HSE06 gives a Mn-on-Ga substitution neighboring a missing Ga atom (Mn_Ga–v_Ga) in GaN (charge +1, spin 2, about C1 symmetry, nucleus: Ga with 4 N at 1.93 to 1.94 Å, 4.53 Å from the atom with the most spin) (remark: a state with opposed spins is lower; the ground state is unsure; the isotropic part lacks core polarization) an isotropic hf interaction constant a of ⁶⁹Ga of -25.6 MHz and an axial hyperfine coupling constant b of ⁶⁹Ga (with A∥ = a + 2b) of -0.29 MHz.
PBEsol on HSE06 geometries predicts that a Tc dopant on a Ga site in β-Ga2O3 (C2/m) (charge +2, spin 1, on the Ga site with 6 O at a mean 2.00 Å, about C1 symmetry, nucleus: Ga with 4 O at 1.82 to 1.87 Å, 3.39 Å from the atom with the most spin) (remark: the isotropic part lacks core polarization) has an isotropic hf interaction constant a of ⁶⁹Ga of 30.7 MHz and an axial hyperfine coupling constant b of ⁶⁹Ga (with A∥ = a + 2b) of 2.28 MHz.
r2SCAN on HSE06 geometries predicts that a Pt-on-Ga substitution (Pt_Ga) in GaAs (charge +1, spin 1, about Cs symmetry, nucleus: Ga with 4 As at 2.44 to 2.47 Å, 4.04 Å from the atom with the most spin, mean of 3 alike) (remark: the ground state is unsure; sensitive to the k-mesh; rough, as it's sensitive to the k-mesh; the isotropic part lacks core polarization; in a test radical the isotropic part was over 25% off the all-electron value) has an isotropic hf interaction constant a of ⁶⁹Ga of 41.7 MHz and an axial hyperfine coupling constant b of ⁶⁹Ga (with A∥ = a + 2b) of 3.63 MHz.
PBEsol on HSE06 geometries gives an Au-on-Ga substitution (Au_Ga) in GaP (charge +1, spin 3/2, about Td symmetry, nucleus: Ga with 4 P at 2.36 Å, 9.44 Å from the atom with the most spin, mean of 4 alike) (remark: the ground state is unsure; a mean over unlike nuclei or directions; not a gapped ground state in this method; the isotropic part lacks core polarization) an isotropic hf interaction constant a of ⁶⁹Ga of -1.05 MHz and an axial hyperfine coupling constant b of ⁶⁹Ga (with A∥ = a + 2b) of 0.04 MHz.